First-principles data

According to transition-state theory on r2SCAN+rVV10, tetrakis(dimethylamido)hafnium adsorbed on a full inhibitor layer of pivalic acid (bound by tBuCOOH + NH2* → C5H9O2* + NH3; 3.4 per nm²), less one molecule per cell, on amorphous Si3N4 with 4.3 NH2 and 4.3 NH per nm² (1.16 nm² cell, gas at 10 Pa) (remark: not checked against measurements; one patch of a glass that a learned potential made; the slab has a lower form; with estimated vibrations) has a log10 of the equilibrium fractional coverage of the molecular (non-dissociated) precursor state at 250 °C, ignoring its reactions of -8.8. At the ωB97M-V//ωB97X-D3(BJ) level, the product complex of the gas-phase reaction HfCpCl3 + SiH(OSiH3)3 → HfHCpCl2 + SiCl(OSiH3)3 (singlet; second reactant: a molecular model of a hydride; surface modeled: silica) (remark: not checked against measurements) shows a relative enthalpy at 298 K (vs. separated reactants) of 37.7 kJ/mol.